Simulation summary

InSbTe₃ [Immm], under an applied pressure of 6 GPa
functional: SCAN
remark: doubtful
density of states N(E) averaged over approximately EF ± 0.2 eV: 0.327 states/eV per atom

Sn3C4Si3 [P1]
functional: PBEsol
density of states N(E) averaged over approximately EF ± 0.2 eV: 0.246 states/eV per atom